Calculated properties

We ran r2SCAN+D3(BJ) on an arsenic dopant on a sulfur site (AsS) (site 1 of 3) in wurtzite-stannite Cu2ZnGeS4 (space group Pmn2_1) (1 in 16) (remark: doubtful: it includes the strain energy of another functional's geometry) and found that its energy of substitution is 1.7 eV.
We ran DFT-r2SCAN on the (110) surface of Hf2Pt2AlSb (space group I-42d) (4.4 Å film) and found that its calculated E<sub>g</sub> is 0.0 eV.
We ran DFT-PBEsol on ordered Ba<sub>0.5</sub>Sr<sub>0.5</sub>F (space group R-3m, no. 166) and found that its average volume per atom is 27 Å³/atom.
We ran PET-OMat-S (machine-learned potential) on substitutional platinum on the aluminum site (Pt<sub>Al</sub>) in MnAl (space group P4/mmm, no. 123) (1-in-16 replacement) and found that its energy of substitution is -0.1 eV.
We ran DFT-PBEsol on a (110) slab of La<sub>4</sub>GeP<sub>2</sub> (space group Cmcm, no. 63) (d<sub>slab</sub> = 8.1 Å) and found that its workfunction is 2.4 eV.
When Sc6Sn2N (space group Fm-3m) is calculated with SCAN (remark: doubtful: it includes the strain energy of another functional's geometry), the ΔE<sub>f</sub> is -0.9 eV/atom.
When ordered Zn<sub>0.5</sub>Hg<sub>0.5</sub>Se<sub>0.25</sub>Te<sub>0.5</sub>S<sub>0.25</sub> (space group P1, no. 1) is calculated with Stillinger-Weber (force field), the polycrystalline shear wave velocity is 1.815 km/s and the Debye temperature Θ<sub>D</sub> from the average sound velocity is 201.5 K.
We ran DFT-PBEsol on the (311) surface of PtCu3 (space group Pm-3m) (5.5 Å film) and found that its workfunction is 4.9 eV.
We ran BLYP on a (101) slab of Nb<sub>2</sub>Co<sub>2</sub>In (space group P4/mbm, no. 127) (d<sub>slab</sub> = 7.0 Å) and found that its workfunction is 3.2 eV.
We ran DFT-HSE06 on a neutral tantalum vacancy (V<sub>Ta</sub>) in Ti<sub>2</sub>TaGe<sub>2</sub> (space group P4/mbm, no. 127) (30-site supercell) and found that its mean density of states in a window of roughly ±0.4 eV centred on E<sub>F</sub> is 0.426 states/eV per atom.
When substitutional calcium on the sodium site (Ca<sub>Na</sub>) in NaAg<sub>3</sub>HfS<sub>4</sub> (space group P-43m, no. 215) (1-in-4 replacement) is calculated with DFT-HSE06, the calculated largest spacing between adjacent energy levels near the Fermi level is 2.268 eV and the calculated electronic gap between occupied and empty levels is 0.000 eV.
When a (11-20) slab of UPt (space group R-3m, no. 166) (d<sub>slab</sub> = 5.7 Å) is calculated with DFT-HSE06, the magnetic moment per atom is 1.0 μB/atom.